We ran AM05 on hexagonal LaAg2 (P6/mmm, No. 191) and found that its formation energy is -0.26 eV/atom.
We ran GGA-PBE on tetragonal FeCo2Mn (P4/mmm, No. 123) (remark: doubtful: it includes the strain energy of another functional's geometry) and found that its formation energy is 0.11 eV/atom.
We ran MS2 on trigonal PdIr (P-3m1, No. 164) (2 + 2 superlattice) (remark: doubtful: it includes the strain energy of another functional's geometry) and found that its formation energy is 0.12 eV/atom.
When orthorhombic In3Ga3P2As2Sb2 (Pmm2, No. 25) (1 + 1 superlattice) is calculated with PET-MAD-S 1.6+D3(BJ) (machine-learned potential), the formation energy is -0.29 eV/atom.
When trigonal ordered Ta0.5Nb0.5SiC2 (P3m1, No. 156) (1 + 1 superlattice) is calculated with GGA-PBE (remark: doubtful: it includes the strain energy of another functional's geometry), the formation energy is 0.08 eV/atom.
When monoclinic ordered CdTe0.25S0.25Se0.5 (P2/m, No. 10) (2 + 2 superlattice) is calculated with PW91 (remark: doubtful: it includes the strain energy of another functional's geometry), the formation energy is -0.42 eV/atom.
We ran MACE-MPA-0 (machine-learned potential) on tetragonal Ba2ZrSnO6 (P4/mmm, No. 123) and found that its formation energy is -2.86 eV/atom.
We ran MACE-MPA-0 (machine-learned potential) on tetragonal TiSiGe2 (P-4m2, No. 115) (3 + 3 superlattice) and found that its formation energy is 0.29 eV/atom.
When tetragonal ordered TiPtSi0.5Ge0.5 (P-4m2, No. 115) (1 + 1 superlattice) is calculated with DFT-LDA, the formation energy is -0.95 eV/atom.
We ran PET-OMat-S+D3(BJ) (machine-learned potential) on Be4IBr6Cl (Pm) (2 + 2 superlattice) and found that its formation energy is -1.23 eV/atom.
We ran PET-OMat-S (machine-learned potential) on tetragonal ordered Zr0.5Ti0.5CrN2 (P4/mmm, No. 123) (1 + 1 superlattice) and found that its formation energy is -1.06 eV/atom.
When hexagonal MoTeSe (P63mc, No. 186) is calculated with rev-vdW-DF2, the formation energy is -0.43 eV/atom.